| crystal | symmetry | system | functional | remark | result |
|---|---|---|---|---|---|
| wurtzite GaN with Sc on 41.7% of the cation sites, with the dopants confined to every second basal plane | - | stress-free, Ga28Sc20N48 cell | GGA-PBEsol | the same calculation in r2SCAN+rVV10 missed its lab check | optical dielectric constant normal to the c-axis 6.52; high-frequency dielectric constant parallel to the c axis 6.45 |
| gas-phase reaction Si(CH3)3(OCH3) + cyclo[NHSiH2NHSiH2] → Si(CH3)3(cyclo[NSiH2NHSiH2]) + CH3OH | - | second reactant: a molecular model of a silazane ring of two Si; surface modeled: silicon nitride | ωB97X-D3(BJ) | - | Si–O bond distance (reacting bond, first reactant) 1.66 angstrom; Mayer bond order (MBO) of the reactive Si–O bond in the first reactant 1.12; Hirshfeld charge of Si in the first reactant 0.43 e |
| one Cr atom on free-standing monolayer 1H-MoS2 with Nb in place of one Mo | - | - | HSE06+rVV10 on r²SCAN+rVV10 geometries | the same calculation in r2SCAN+rVV10 missed its lab check | binding energy at the most stable site, relative to the free atom (positive = bound) 3.12 eV; saddle-point energy for permeation relative to the free atom 1.71 eV; energy of the most strongly bound site measured from the adatom state on the pristine sheet -1.90 eV; saddle-point energy for permeation through the sheet, relative to an adatom on the pristine sheet 2.92 eV |
| single W-for-Si substitution 5.4 Å under the terminating Sc plane of ScSi(010) | - | axes c < a < b | rev-vdW-DF2 | run without spin, though it may be magnetic | W height above the topmost atoms of the clean surface -5.27 angstrom; W displacement from the ideal lattice site 0.12 angstrom; W–Si nearest-neighbour distance 2.52 angstrom; W–Sc nearest-neighbour distance 2.73 angstrom; net charge on tungsten (Bader partitioning) -1.50 e; maximum displacement of the host atoms 0.12 angstrom |
| gas-phase dissociative electron attachment e⁻ + APTES → CH3CH2OSi(CH2CH2)(OCH2CH3)2 + CH2NH2⁻ | - | parent molecule: (3-aminopropyl)triethoxysilane | B2GP-PLYP-D3(BJ)//ωB97X-D3(BJ) | not checked against measurements | thermochemical threshold at 0 K 3.92 eV |
| the reaction cyclo[C(CH2CH3)(SiI3)CHCHCHCH]* → cyclo[C(CH2CH3)(SiI2)CHCHCHCH]* + I* on Ru/Si-terminated CsCl-type RuSi(110) | - | - | harmonic transition-state theory on r²SCAN+rVV10//rev-vdW-DF2 | the same calculation in rev-vdW-DF2 missed its lab check on barriers | decadic logarithm of the forward rate coefficient in s⁻¹ at 200 °C 7.6; decadic logarithm of the forward rate coefficient in s⁻¹ at 300 °C 8.5; decadic logarithm of the forward rate coefficient in s⁻¹ at 400 °C 9.1; lg(k_rev/s⁻¹) at 300 °C, site-normalised, unit coverages -10.7; log10 of the probability of reaction per surface impingement from the gas at 300 °C 0.0 |
| transformation of surface-bound Ta(NH2)F4 into surface-bound Ta(HF)(NH)F3 on the nitrogen-terminated (10-11) face of epsilon-TaN | - | - | RPBE//rev-vdW-DF2 | this method puts whole depositions too far uphill | reaction energy at infinite separation of the adsorbed species 0.71 eV |
| CuAl2 | I4/mcm | Br migration by the interstitial mechanism | PBEsol on rescaled r²SCAN geometries | not checked against measurements; the small cell strains the interstitial, raising its energy; the small cell strains the saddle, raising its energy; the whole cell distorts at a saddle, so it may depend much on the cell's size; one hop wasn't confirmed by a DFT saddle, so a barrier may be higher | Em along [001] (no ZPE) 0.96 eV; migration energy Em along [001] including r2SCAN ZPE 0.94 eV |
| a-InGaZnO (In:Ga:Zn = 10:1:1) | - | O atom (bonded to 4 In at 2.10 to 2.27 Å), defect-free quenched configuration #2 | LAK on r²SCAN geometries | such values missed their lab check; a learned potential made the glass | oxygen-17 quadrupolar coupling C_Q -2.28 MHz |
| hydroxylated α-cristobalite SiO2(101) with 4.9 single silanols per nm² | - | reaction O-H* + SiH2(NHtBu)2 → O-SiH2(NHtBu)* + tBuNH2 (first ligand exchange), periodic surface cell, 1.63 nm² | ωB97M-V//r²SCAN+rVV10 | not checked against measurements | pre-reaction adsorption energy, negative when bound -1.12 eV; ΔE_rxn from the separated reactants to the separated products -1.16 eV; reaction energy excluding product desorption (separated reactants to adsorbed products) -1.68 eV; desorption energy of the volatile product 0.52 eV |
| fcc-Rh(001)/O/fcc-Rh(001) with an interfacial O areal density of 15.6 nm⁻² | - | bottom layer named first, in-plane close-packed directions parallel | r²SCAN | this method missed its lab check; an idealized interface | lowest work of separation over all cuts 1.75 J/m² |
| (100)-oriented Si substrate (2×1, every dimer atom bonded to one Cl) relative to an amorphous SiO2 substrate (4.1 OH/nm²) | - | initial uptake of SiHCl3 with no inhibitor, 10 Pa precursor partial pressure | transition-state theory on r²SCAN+rVV10 (no better than guessing on published processes) | this method missed its lab check on sticking probabilities; first steps on ideal surfaces, not a film's selectivity; one patch of a glass that a learned potential made; the limits are for a further step that takes 1 s or no time; the slab has a lower form; this approach missed its lab check on selectivity; uptake on Cl-terminated Si may be too high | lower limit of log₁₀[r_uptake(Cl-terminated Si)/r_uptake(SiO2)] at 400 °C -24.3; lower limit of log₁₀[r_uptake(Cl-terminated Si)/r_uptake(SiO2)] at 500 °C -22.7; lower limit of log₁₀[r_uptake(Cl-terminated Si)/r_uptake(SiO2)] at 600 °C -21.5; upper limit of the log10 uptake rate ratio, Cl-terminated Si vs. SiO2, at 400 °C -10.3; upper limit of the log10 uptake rate ratio, Cl-terminated Si vs. SiO2, at 500 °C -8.8; upper limit of the log10 uptake rate ratio, Cl-terminated Si vs. SiO2, at 600 °C -7.6 |
| monoclinic ZrO2 | P21/c, No. 14 | vanadium on the zirconium site | DD-RSH-CAM | this method missed its lab check on levels | 300 K emission peak width (FWHM) for capture of a CBM electron by the 0 charge state 0.89 eV |
| freestanding (112)-oriented tetragonal Hf0.5Zr0.5O2 (P42/nmc) thin film with a thickness of 8 cation layers | - | indices based on a 3.6 × 3.6 × 5.2 Å unit cell, alternating Hf/Zr layers, 1 substitution(s) of 2 F for one O per 37 Å² on each side | HSE06 on r²SCAN+rVV10 geometries | not checked against measurements | bulk energy difference ΔE, parent phase minus monoclinic (P21/c) phase 124.8 meV per cation |
| w-AlN:Sc with Sc at 41.7% of cation sites | - | (0001) film, equibiaxial strain +2%, one SQS realization (Al28Sc20N48), single polarization domain | LDA | not checked against measurements | stiffness tensor element c11 295 GPa; stiffness tensor element c12 174 GPa; stiffness tensor element c13 151 GPa; stiffness tensor element c33 89 GPa; stiffness tensor element c44 132 GPa |
| NaCl-type AlN with 16.7% Zn and 8.33% Ta substitution on the cation sublattice | - | zero stress, one Al36Zn8Ta4N48 special quasirandom structure (SQS) | r²SCAN | the same calculation in r2SCAN+rVV10 missed its lab check | energy above the wurtzite phase 374.8 meV per formula unit |